nickel at the Σ5 [001](310) symmetrical tilt grain boundary in fcc rhodium, sitting substitutionally on Rh positions, solute excess counted as 4.38 solute atoms per nm² | r2SCAN (remark: the functionals differ on the solute's moment) | Ni dopant magnetic moment 0.76 μB
a free-standing (001) film of 6 cation layers cut from polar orthorhombic (Pca21) HfO2, polar axis c, with 1 × (Cl⁻ added on the positive face and H⁺ added on the negative face) per 26 Å² cell | one-shot HSE06 on r²SCAN+rVV10 orbitals and geometries (remark: not checked against measurements; rough, as the bare film leaves this phase) | total-energy change per pair of compensating surface charges, relative to the bare film, with HCl consumed (negative if favored) -0.679 eV
amorphous InGaZnO4 of low density (5.24 g/cm³), O atom (bonded to 2 In and 1 Zn; to 2 In, 1 Ga and 1 Zn without the defect; 3.63 Å from the defect) at an O vacancy holding one H (charge -1; as H on metal; the missing O was bonded to 2 Ga and 1 Zn; nearest metals Zn at 1.5 Å, Ga at 1.7 Å, Ga at 2.1 Å, In at 3.3 Å and In at 3.8 Å) | HSE06 on r²SCAN geometries (remark: such values missed their lab check; a learned potential made the glass; metals trap two of the electrons, and in HSE06 such forms are almost never as stable as charge +1) | C_Q(¹⁷O) 3.55 MHz
P-P bond scission in adsorbed P2 to give 2 P* on Mo(110) | optB88-vdW//rev-vdW-DF2 (remark: the same calculation in rev-vdW-DF2 missed its lab check; no saddle was found on the path) | maximum energy along the proposed reaction path, relative to the adsorbed reactant 0.00 eV
transition structure for formation of BHCl2 and SiCl(CH3)3 via gas-phase ligand exchange of BCl3 with SiH(CH3)3, on the singlet potential energy surface | ωB97X-D3(BJ) | bond-forming Si···Cl distance 2.52 Å | Mayer bond index for the forming Si-Cl bond 0.42
H-covered In0.5Ga0.5P(001)-2×2, band of the P-P stretch of PH2 bonded to P (mixed with the motion of the slab's own bonds; one mode per cell) at the reacting site after the step PH3(g) + H* → PH2* + H2(g) (at a surface P atom; with one H on each dimer), 1.3 nm² cell | r²SCAN+rVV10 (remark: the product may have lower forms) | average length of the bonds undergoing the stretching vibration 2.186 Å | axial component of the bond's Cartesian interatomic force constant 9.8 eV/Å² | relative contribution of the named vibration to the band 77 %
amorphous sp²-bonded BN, one NH3 molecule, at one cell's bottleneck, in a ring of 8 B and 8 N atoms, centred 1.71 Å from the nearest atom of the undisturbed glass, closest contact H to B 1.95 Å | PBE0-D3(BJ) on r²SCAN+rVV10 geometries (remark: not checked against measurements; the glass is a bond-switching model; for the intact gas, which may also react with the glass; a lower path may be missing) | permeation barrier (highest point on the lowest-barrier path through the glass, relative to the free gas) 2.34 eV | diffusion barrier (highest point on the lowest-barrier path through the glass, relative to the lowest-energy site) 5.44 eV
amorphous Ga-Zn mixed oxide with a molar Ga-to-Zn ratio of 2:1, O atom (bonded to 2 Ga and 1 Zn; 3.26 Å from the defect) at interstitial H (charge -1; as a hydroxyl; nearest metals Zn at 2.4 Å, Zn at 2.5 Å, Zn at 2.6 Å, Zn at 2.8 Å and Ga at 2.8 Å) | LAK on r²SCAN geometries (remark: such values missed their lab check; a learned potential made the glass; metals trap two of the electrons, and in HSE06 such forms are almost never as stable as charge +1; includes a lasting rearrangement of the glass) | C_Q(¹⁷O) 5.34 MHz
Ta(NtBu)(NMe2)3 adsorbed on α-cristobalite SiO2(101) with 4.9 single silanols per nm², molecularly adsorbed at 0.61 per nm² | r²SCAN+rVV10 (remark: at best metastable, as a reacted form is lower in r2SCAN+rVV10) | surface distortion energy 0.27 eV | energy cost of distorting the adsorbate from its free geometry to its adsorbed geometry 0.10 eV | adsorbate-slab interaction energy, excluding deformation energies -1.54 eV | adsorption energy contribution from nonlocal vdW correlation -0.58 eV
splitting of surface-bound HCHO into surface-bound HCO and one hydrogen adatom on iridium (111) precovered with methylcyclopentadienyl at an areal density of 1.9 nm⁻², supercell area of 1.61 nm² | r²SCAN+rVV10//rev-vdW-DF2 (remark: the same calculation in rev-vdW-DF2 missed its lab check on clean surfaces' barriers; the saddle is mainly another motion than the bond's breaking; the clean surface's cell may differ in width; the clean surface's value is doubtful) | change in transition-state energy from the clean surface, with both energies relative to the gas 0.03 eV
Si(111):Cl with one Cl on every top-layer Si atom, plus 3.5 adsorbed Cl per nm², reaction 1/2 Cl2(g) → Cl(surface), 1.15 nm² supercell | RPBE//r²SCAN+rVV10 (remark: r2SCAN+rVV10 missed its lab check on metals; a rebuilt layer, which a real surface needn't reach) | cumulative average reaction energy up to this coverage, starting from zero -0.45 eV | mean differential reaction energy over the coverage step from 1.7 per nm² to this coverage -1.02 eV
the aqueous cleavage of the Si-Si bond of SiH2-Si on an edge of a ten-atom cage cut from silicon and capped with H, as on a (100) face (a cluster model of silicon) by HF2⁻, 3 further explicit waters, etchant at 1 mol/L, associative path | ωB97M-V/SMD//B3LYP-D4 (remark: this method missed its lab check; the change with temperature is unreliable; rough, as its top isn't a saddle; B3LYP-D4 and ωB97M-V disagree, so the saddle may be misplaced) | Gibbs free energy barrier at 80 °C (largest rise from the reactants or any preceding minimum) 101.8 kJ/mol | common logarithm of the transition-state theory (TST) rate per bond per second in 1 molar etchant at 80 °C -2.2
gas-phase reaction AlHCl2 → AlHCl + Cl | CCSD(T)//PBE0-D3(BJ) (remark: not checked against measurements) | enthalpy of bond dissociation at 298 K 490.0 kJ/mol
In0.5Ga0.5As(110) at zero adsorbate coverage, etch step *InF2 + HF(g) → *InF2-F + H (on 1 As) (HF splitting its H-F bond; once the site has reacted with 2 HF), 1.46 nm² supercell | HSE06-D3(BJ)//r²SCAN+rVV10 (remark: not checked against measurements; the alloy is an ordered stand-in) | ΔE from the separated reactants to the product -0.55 eV
diffusion of the pair of substitutional S and a vacancy on Ni sites along the Σ5 (310)[001] symmetric tilt grain boundary in CsCl-type NiAl | r2SCAN (remark: not checked against measurements) | defect segregation energy, E_seg, from the NiAl bulk to the boundary (negative for attraction) -2.39 eV
monoclinic zirconia, v_Zr–v_O complex, charge -3, spin 1/2, on the O site with 3 Zr at a mean 2.09 Å, about C1 symmetry, nucleus: Zr with 6 O at 2.04 to 2.26 Å, with the most spin | PBEsol on HSE06 geometries (remark: hardly checked against measurements for such a metal; much of the isotropic part may be the PAW potential's error; the isotropic part is numerically unsure by about 3 MHz; the orbital term is left out, and may be large; the isotropic part lacks core polarization) | ⁹¹Zr Fermi contact term A_iso -99.0 MHz
a single Pt adatom at a close-packed step of Cu(100) | transition-state theory on r²SCAN+rVV10 (remark: this method missed its lab check on barriers) | Γ_hop per path on the terrace at 25 °C 1.3e-05 s⁻¹ | Γ_hop per path on the terrace at 100 °C 0.038 s⁻¹ | Γ_hop per path on the terrace at 250 °C 350 s⁻¹ | Γ_hop per path on the terrace at 400 °C 55000 s⁻¹
alpha-alumina (space group R-3c), N_O–C_Al complex, charge 0, atom: N with 1 C at 1.29 Å and 3 Al at 1.94 to 2.14 Å, part of the defect | r2SCAN | QTAIM atomic charge of N in the ground state -1.75 e
adlayer of dmap on Ni(111), 0.85 nm² cell, dmap: 1-dimethylamino-2-propoxide | r²SCAN+rVV10//rev-vdW-DF2 (remark: not checked against measurements) | mean energy of formation per adspecies at a surface density of 1.2 nm⁻², relative to CH4, H2O, NH3 and H2 gases 3.11 eV | mean energy of formation per adspecies at a surface density of 2.4 nm⁻², relative to CH4, H2O, NH3 and H2 gases 3.58 eV
Ta3W surface alloy on Ta(110), confined to the top layer | r²SCAN+rVV10 (remark: the added element's arrangement is assumed) | work function Φ 4.92 eV
bare Ru(0001) versus amorphous TiO2 with 4.1 OH per nm², initial uptake of tricarbonyl(trimethylenemethane)ruthenium after the inhibitor trimethoxy(propyl)silane (100 Pa; a layer with a one-molecule gap in each cell wherever it stays), precursor at 10 Pa | transition-state theory on r²SCAN+rVV10 (no better than guessing on published processes) (remark: this method missed its lab check on sticking probabilities; first steps on ideal surfaces, not a film's selectivity; one patch of a glass that a learned potential made; this approach missed its lab check on selectivity; uptake on Ru(0001) may be too high) | log10(R_Ru(0001)/R_TiO2) for uptake at 150 °C 11.0
isolated neutral Br–Te atom pair, vs. E_cm, classical scattering on the repulsive part of V(r), lowest state found | scalar-relativistic ωB97M-V (remark: not checked against measurements) | momentum transfer cross-section σ_mt at a collision energy of 100 eV 5.24 Å² | momentum transfer cross-section σ_mt at a collision energy of 300 eV 3.25 Å² | momentum transfer cross-section σ_mt at a collision energy of 1000 eV 1.79 Å² | momentum transfer cross-section σ_mt at a collision energy of 3000 eV 0.934 Å²
an adlayer of atomic Si on Si-terminated C49-TiSi2(021) (axes a < c < b), 1.36 nm² cell | rev-vdW-DF2 (remark: at best metastable in rev-vdW-DF2) | work function Φ at 14.7 nm⁻² 4.95 eV | adsorbate Bader charge, averaged over the adlayer, at 14.7 adsorbates/nm² -0.07 e | work function Φ at 18.4 nm⁻² 4.89 eV | adsorbate Bader charge, averaged over the adlayer, at 18.4 adsorbates/nm² -0.06 e
indium arsenide (InAs), Bi_In center | r²SCAN+rVV10 (remark: a lower state may be missing) | unpaired electron number in the q = +2 state 0.0 | unpaired electron number in the q = +1 state 1 | on-site magnetic moment of Bi in the +1 charge state, integrated over the PAW sphere 0.00 μB